compound	case	theory	smallest Fe-Fe separation within the cluster [Å]	nearest-neighbor distance to a surface N atom [Å]	cluster charge by Bader (QTAIM) partitioning [e]	net Hirshfeld spin moment of the cluster [μ_B]	adhesion energy of the cluster to the support, without cluster relaxation energy (positive = attractive) [eV]
Fe_4 on 2D hexagonal BN (monolayer)	lowest in energy among the heaped or upright isomers	r2SCAN+rVV10	2.28	2.41	0.12	13.8	0.85